First-principles data

- In4Sb2S9 (space group P-3c1), 300 K: r2SCAN meta-GGA single-grain lattice thermal conductivity κ_l (a axis, 100 nm grain) 0.97 W/(m·K), intragranular κ_lat along the b axis (grain size 100 nm) 0.97 W/(m·K), intragrain lattice thermal conductivity along c for a grain size of 100 nm 1.1 W/(m·K)
- YZrO3 (space group C2), 300 K: r2SCAN meta-GGA single-grain lattice thermal conductivity κ_l (a axis, 100 nm grain) 2.2 W/(m·K), intragranular κ_lat along the b axis (grain size 100 nm) 2.0 W/(m·K), intragrain lattice thermal conductivity along c for a grain size of 100 nm 2.0 W/(m·K)
- Ca2RhNbO6 (space group P21/c), at 600 K: r2SCAN meta-GGA single-grain lattice thermal conductivity κ_l (a axis, 100 nm grain) 3.4 W/(m·K), intragranular κ_lat along the b axis (grain size 100 nm) 3.1 W/(m·K), intragrain lattice thermal conductivity along c for a grain size of 100 nm 3.2 W/(m·K)
- Y3AlO6 (space group Cmc2_1), 600 K: r2SCAN meta-GGA single-grain lattice thermal conductivity κ_l (a axis, 100 nm grain) 2.3 W/(m·K), intragranular κ_lat along the b axis (grain size 100 nm) 1.9 W/(m·K), intragrain lattice thermal conductivity along c for a grain size of 100 nm 2.9 W/(m·K)
- CoMn2TiO6 (space group R3), at 600 K: r2SCAN+U single-grain lattice thermal conductivity κ_l (a axis, 100 nm grain) 3.5 W/(m·K), intragranular κ_lat along the b axis (grain size 100 nm) 3.5 W/(m·K), intragrain lattice thermal conductivity along c for a grain size of 100 nm 2.6 W/(m·K)
- Bi3FeO7 (space group P2_1), 300 K: r2SCAN+U single-grain lattice thermal conductivity κ_l (a axis, 100 nm grain) 1.4 W/(m·K), intragranular κ_lat along the b axis (grain size 100 nm) 1.7 W/(m·K), intragrain lattice thermal conductivity along c for a grain size of 100 nm 1.2 W/(m·K)
- BaNiC2 (space group Amm2), 300 K: r2SCAN meta-GGA single-grain lattice thermal conductivity κ_l (a axis, 100 nm grain) 4.9 W/(m·K), intragranular κ_lat along the b axis (grain size 100 nm) 7.8 W/(m·K), intragrain lattice thermal conductivity along c for a grain size of 100 nm 8.1 W/(m·K)
- InCrO3 (space group R-3), at 600 K: r2SCAN+U single-grain lattice thermal conductivity κ_l (a axis, 100 nm grain) 4.3 W/(m·K), intragranular κ_lat along the b axis (grain size 100 nm) 4.3 W/(m·K), intragrain lattice thermal conductivity along c for a grain size of 100 nm 4.2 W/(m·K)